[LAK on r2SCAN geometries] melt-quenched amorphous InGaZnO₄ (quench rate 270 K/ps), H atom (neighbours In at 1.85 Å (which has 4 O), Ga at 1.93 Å (4 O); nearest O at 2.53 and 2.58 Å) at an O vacancy holding one H (charge -1; as H on metal; the missing O was bonded to 2 In and 1 Ga; nearest metals Ga at 1.6 Å, In at 2.1 Å, In at 2.7 Å, Ga at 3.5 Å and Ga at 3.6 Å) (remark: such values missed their lab check, which had only other elements; a learned potential made the glass; it may ionize in a larger cell; metals trap two of the electrons, and in HSE06 such forms are almost never as stable as charge +1): ²H quadrupolar coupling constant (C_Q) = 0.052 MHz, ηQ = 0.27